Formula, Space group, Case, Method, Remark, Result, lab value
double perovskite Cs2NaYbCl6, -, +2.4% biaxial strain in the (001) plane, r²SCAN, doubtful, hole mass (harmonic mean over directions) 1.880 m_e, -
Ga4TeSe3, Cm, +1.6% uniaxial strain along [010], r2SCAN+D3(BJ), -, "hole mass (harmonic mean over directions) 0.298 m_e; energy relative to the unstrained cell 1.653 meV/atom; uniaxial stress, positive in tension 1.311 GPa", -
tetragonal ordered Sn0.125Ge0.125Si0.75, "I-4, tetragonal", "+2.4% biaxial strain in the (100) plane, other dimensions held", GGA-PBEsol, -, "hole mass (harmonic mean over directions) 0.157 m_e; energy relative to the unstrained cell 13.96 meV/atom; mean in-plane stress, positive in tension 4.095 GPa", -
monoclinic C16H6Cl2N4, "P21/c, monoclinic", -, rVV10, -, hole mass (harmonic mean over directions) 2.938 m_e, -
palmierite-type barium orthovanadate, -, -1% biaxial strain in the (0001) plane, GGA-PBEsol, -, "hole mass (harmonic mean over directions) 2.165 m_e; energy relative to the unstrained cell 1.465 meV/atom; mean in-plane stress, positive in tension -1.297 GPa", -
trigonal hafnium molybdate, "P-3m1, trigonal", -, rev-vdW-DF2, -, hole mass (harmonic mean over directions) 3.289 m_e, -
monoclinic C26H10F4S4, "P21/c, monoclinic", at 0.5 GPa, rev-vdW-DF2, doubtful, hole mass (harmonic mean over directions) 4.781 m_e, -
MoSe2, P-6m2, at 1 GPa, GGA-PBEsol, -, hole mass (harmonic mean over directions) 1.109 m_e, "MoSe2 (phase not stated): hole mass 0.75 m_e (monolayer, spin-resolved, heavier of two spin-split valence bands)"
MgTiCl6, P-3, -, GGA-PBEsol, doubtful, hole mass (harmonic mean over directions) 2.820 m_e, -
germanium-III, -, "+1% biaxial strain in the (001) plane, other dimensions held", r2SCAN+rVV10, -, "hole mass (harmonic mean over directions) 0.296 m_e; energy relative to the unstrained cell 2.449 meV/atom; mean in-plane stress, positive in tension 1.859 GPa", "unstrained Ge (Fd-3m): hole mass 0.34 m_e (density-of-states, split-off band included)"
trigonal Li2Ta2Se3S, "P3m1, trigonal", -, GGA-PBEsol, -, hole mass (harmonic mean over directions) 0.690 m_e; shear modulus (Hill average) 55.50 GPa; Young's modulus (Hill average) 135.1 GPa; elastic constant C11 181.4 GPa; elastic constant C12 43.76 GPa, -
monoclinic ScSb3Se4Te2, "Cm, monoclinic", -2% uniaxial strain along [010], r2SCAN+D3(BJ), -, "hole mass (harmonic mean over directions) 0.494 m_e; energy relative to the unstrained cell 2.635 meV/atom; uniaxial stress, positive in tension -1.451 GPa", -
monoclinic CaGeAs2O8, "C2/m, monoclinic", -, r²SCAN, doubtful, hole mass (harmonic mean over directions) 1.943 m_e, -
triclinic C8H8OS2, "P-1, triclinic", -, rVV10, doubtful: the cell isn't fully relaxed, hole mass (harmonic mean over directions) 5.538 m_e, -
orthorhombic PbH3Br, "Cmc21, orthorhombic", at 5 GPa, rVV10, -, hole mass (harmonic mean over directions) 0.695 m_e, -
monoclinic C4H6O2, "P21/c, monoclinic", at 1.5 GPa, r2SCAN+D3(BJ), doubtful: the cell isn't fully relaxed, hole mass (harmonic mean over directions) 3.668 m_e, -
triclinic C11H15CuCl2N2O2, "P1, triclinic", at 1 GPa, mTASK, -, hole mass (harmonic mean over directions) 3.751 m_e, -
tetragonal CuAl3P2Te2, "P-4m2, tetragonal", -, GGA-PBEsol, doubtful, hole mass (harmonic mean over directions) 0.350 m_e, -
orthorhombic cesium potassium sulfide (CsKS), "Pnma, orthorhombic", on the lattice of RbKS, MS-PBEl, -, hole mass (harmonic mean over directions) 1.751 m_e, -
tetragonal indium scandium aluminum nitride (InScAl2N4), "I-4m2, tetragonal", on the lattice of YScAl2N4, v2-sregTM, -, hole mass (harmonic mean over directions) 0.395 m_e, -
tetragonal ordered Hf0.75Ti0.25O2, "P-4m2, tetragonal", -, r²SCAN, doubtful, hole mass (harmonic mean over directions) 1.232 m_e, -
CO2-III, Cmce, -1.2% uniaxial strain along [100], r2SCAN+D3(BJ), -, "hole mass (harmonic mean over directions) 2.671 m_e; energy relative to the unstrained cell 0.285 meV/atom; uniaxial stress, positive in tension -0.206 GPa", -
monoclinic C3H3ClN2O3, "P21/m, monoclinic", -, rVV10, doubtful, hole mass (harmonic mean over directions) 4.031 m_e, -
orthorhombic cesium zinc silicide (Cs2ZnSi), "Cmcm, orthorhombic", -2% biaxial strain in the (001) plane, r²SCAN, -, "hole mass (harmonic mean over directions) 0.552 m_e; energy relative to the unstrained cell 2.699 meV/atom; mean in-plane stress, positive in tension -0.592 GPa", -
monoclinic C6Cl4O2, "P21/c, monoclinic", -, HLE16, doubtful, hole mass (harmonic mean over directions) 4.353 m_e, -
monoclinic C5H8Se3, "C2/c, monoclinic", -, rVV10, doubtful, hole mass (harmonic mean over directions) 1.573 m_e, -
Ba4PI5, Immm, -, r²SCAN, doubtful, hole mass (harmonic mean over directions) 2.973 m_e, -
orthorhombic Ga4Al3P4As3, "Imm2, orthorhombic", -, r²SCAN, -, hole mass (harmonic mean over directions) 0.283 m_e; shear modulus (Hill average) 51.02 GPa; Young's modulus (Hill average) 126.8 GPa; Poisson's ratio (Hill average) 0.243; Vickers hardness (empirical estimate) 7.705 GPa, -
monoclinic C4H7I2NS2, "Cc, monoclinic", at 10 GPa, rVV10, -, hole mass (harmonic mean over directions) 1.706 m_e, -
orthorhombic silver gallium oxide, "Pna21, orthorhombic", +0.5% biaxial strain in the (100) plane, GGA-PBEsol, doubtful: the gap is so narrow that the bands may be inverted, hole mass (harmonic mean over directions) 3.299 m_e, -
Na4HgP2, R-3m, "+1.5% uniaxial strain along [0001], other dimensions held", r²SCAN, -, "hole mass (harmonic mean over directions) 0.832 m_e; energy relative to the unstrained cell 1.127 meV/atom; uniaxial stress, positive in tension 0.870 GPa", -
trigonal magnesium aluminum selenide (Mg2Al2Se5), "P-3m1, trigonal", +3% shear strain between [1-100] and [0001], rev-vdW-DF2, -, hole mass (harmonic mean over directions) 0.689 m_e; energy relative to the unstrained cell 0.738 meV/atom; shear stress 0.294 GPa, -